First-principles data

beta-Si$_3$N$_4$, vacancy–aluminum defect pair (Vac$_{\mathrm{N}}$–Al$_{\mathrm{Si}}$), charge -1, spin 1/2, on the N site with 3 Si at a mean 1.73 Å, about Cs symmetry, nucleus: N with 2 Si at 1.70 Å and 1 Al at 1.89 Å, 2.98 Å from the atom with the most spin by hybrid DFT (HSE06) → net p spin on the atom (in its PAW sphere) 0.015 electrons
quartz (SiO$_2$) in No. 154, gold in an interstitial position (Au$_{\mathrm{i}}$), charge 0, spin 1/2, about C1 symmetry, nucleus: O with 2 Si at 1.63 to 1.64 Å and 1 Au at 2.33 Å, 2.33 Å from the atom with the most spin by hybrid DFT (HSE06) (remark: this charge is never the stable one) → net p spin on the atom (in its PAW sphere) 0.027 electrons
monoclinic HfO$_2$ in No. 14, hafnium-site tin (Sn$_{\mathrm{Hf}}$), charge -1, spin 1/2, about C1 symmetry, nucleus: O with 3 Hf at 2.11 to 2.18 Å, 2.51 Å from the atom with the most spin by hybrid DFT (HSE06) (remark: this charge is never the stable one) → net p spin on the atom (in its PAW sphere) 0.029 electrons
bixbyite In2O3 in Ia-3, vacancy of In, charge +1, spin 1, on the In site with 6 O at a mean 2.19 Å, about C1 symmetry, nucleus: O with 3 In at 2.17 to 2.29 Å, with the most spin by hybrid DFT (HSE06) (remark: a lower, rearranged state exists; the state is in doubt) → net p spin on the atom (in its PAW sphere) 0.713 electrons
alpha-Al2O3 in R-3c, vacancy of Al next to interstitial H, charge -1, spin 1/2, about C1 symmetry, nucleus: O with 4 Al at 1.86 to 2.08 Å, 2.29 Å from the atom with the most spin by hybrid DFT (HSE06) → net p spin on the atom (in its PAW sphere) 0.127 electrons
sinoite (Si$_2$N$_2$O), oxygen divacancy (Vac$_{\mathrm{O}}$–Vac$_{\mathrm{O}}$), charge +1, spin 1/2, about Cs symmetry, nucleus: N with 3 Si at 1.70 to 1.75 Å, 1.7 Å from the atom with the most spin, mean of 2 alike by hybrid DFT (HSE06) (remark: this charge is never the stable one) → net p spin on the atom (in its PAW sphere) 0.035 electrons
HfSiO4 in I41/amd, vacancy of Si, charge -3, spin 1/2, about Cs symmetry, nucleus: O with 1 Si at 1.62 Å and 2 Hf at 2.26 Å, 2.22 Å from the atom with the most spin by hybrid DFT (HSE06) (remark: this charge is never the stable one) → net p spin on the atom (in its PAW sphere) 0.066 electrons
hexagonal GaN, nitrogen interstitial (N$_{\mathrm{i}}$), charge +1, spin 1, about Cs symmetry, nucleus: N with 4 Ga at 1.91 to 1.96 Å, 2.87 Å from the atom with the most spin, mean of 4 alike by hybrid DFT (HSE06) → net p spin on the atom (in its PAW sphere) 0.021 electrons
w-AlN, nitrogen-site silicon (Si$_{\mathrm{N}}$), charge 0, spin 1/2, about C1 symmetry, nucleus: N with 4 Al at 1.88 to 1.91 Å, 3.13 Å from the atom with the most spin, mean of 2 alike by hybrid DFT (HSE06) → net p spin on the atom (in its PAW sphere) 0.049 electrons
β-Ga$_2$O$_3$, oxygen-site nitrogen (N$_{\mathrm{O}}$), charge +2, spin 1/2, on the O site with 3 Ga at a mean 1.91 Å, about C1 symmetry, nucleus: O with 3 Ga at 1.83 to 1.95 Å, 2.65 Å from the atom with the most spin by hybrid DFT (HSE06) → net p spin on the atom (in its PAW sphere) 0.018 electrons
ordered Hf$_{0.5}$Zr$_{0.5}$O$_2$ in No. 7, hafnium-site copper (Cu$_{\mathrm{Hf}}$), polar orthorhombic phase, Hf and Zr in alternate (001) planes, charge +2, spin 3/2, about C1 symmetry, nucleus: O with 2 Zr at 2.09 Å, 1 O at 2.19 Å and 1 Hf at 2.65 Å, 3.56 Å from the atom with the most spin by hybrid DFT (HSE06) (remark: a lower, rearranged state exists) → net p spin on the atom (in its PAW sphere) 0.528 electrons
monoclinic ZrO$_2$ in No. 14, nitrogen in an interstitial position (N$_{\mathrm{i}}$), charge -2, spin 1/2, about C1 symmetry, nucleus: O with 3 Zr at 2.05 to 2.19 Å and 1 N at 2.20 Å, 2.2 Å from the atom with the most spin by hybrid DFT (HSE06) (remark: this charge is never the stable one) → net p spin on the atom (in its PAW sphere) 0.148 electrons
alpha-quartz GeO$_2$, oxygen-site fluorine (F$_{\mathrm{O}}$), charge 0, spin 1/2, about C1 symmetry, nucleus: O with 2 Ge at 1.73 to 1.76 Å, 3.42 Å from the atom with the most spin by hybrid DFT (HSE06) (remark: this charge is never the stable one) → net p spin on the atom (in its PAW sphere) 0.002 electrons
rutile SnO$_2$, oxygen-site nitrogen (N$_{\mathrm{O}}$), charge +2, spin 1/2, about C1 symmetry, nucleus: O with 3 Sn at 2.07 to 2.09 Å, 2.55 Å from the atom with the most spin by hybrid DFT (HSE06) (remark: this charge is never the stable one) → net p spin on the atom (in its PAW sphere) 0.042 electrons
wurtzite ZnO, hydrogen–copper defect pair (H$_{\mathrm{i}}$–Cu$_{\mathrm{Zn}}$), charge +1, spin 1/2, about Cs symmetry, nucleus: O with 1 Cu at 1.84 Å and 3 Zn at 1.98 to 2.02 Å, 1.84 Å from the atom with the most spin, mean of 2 alike by hybrid DFT (HSE06) → net p spin on the atom (in its PAW sphere) 0.064 electrons
InGaZnO$_4$ in No. 10, zinc-site lithium (Li$_{\mathrm{Zn}}$), Ga and Zn ordered in rows, charge 0, spin 1/2, about C1 symmetry, nucleus: O with 2 Ga at 1.86 to 2.12 Å and 2 Zn at 2.03 to 2.04 Å, 2.64 Å from the atom with the most spin by hybrid DFT (HSE06) → net p spin on the atom (in its PAW sphere) 0.047 electrons